- HfTaSi in Fmmm, (111) surface: r²SCAN work function Φ 3.47 eV
- (010)-oriented AuLa2 surface in Pnma, orthorhombic: r²SCAN work function Φ 2.86 eV
- (101)-oriented Ruddlesden-Popper Mo2Sr3O7 surface in I4/mmm, tetragonal: r²SCAN work function Φ 1.63 eV
- (001)-oriented Ga16Co7Ti6 surface in I4/mmm, tetragonal: r²SCAN work function Φ 4.55 eV
- (112)-oriented IrNb surface in P4/mmm, tetragonal: r2SCAN+rVV10 work function Φ 3.96 eV
- (001)-oriented Ni3Hf surface in Pmmn, orthorhombic, no spin: r2SCAN+rVV10 work function Φ 4.99 eV
- SrIr2 in Fd-3m, (311) surface: r²SCAN work function Φ 3.31 eV
- (11-21)-oriented Co6TmSi4 surface in P-6m2, hexagonal: r²SCAN work function Φ 4.42 eV